Crystal, System, Theory, Remark, Polar displacement at the film center normalized to the bulk value (along the bulk polar direction) [%], "Modulus of the in-plane polar displacement u_IP (cations relative to anions, slab centre) [Å]", out-of-plane cation displacement relative to the anions at the slab centre (towards the positive face) [Å]
substrate-free film of 6 cation layers cut parallel to (0001) from a wurtzite-type ZnO crystal (P63mc), "(2×2) surface cell of 36 Å², Cl⁻ added to the positive face and H⁺ to the negative face, 1 of each", r²SCAN+rVV10, not checked against measurements, 76, 0.001, 0.472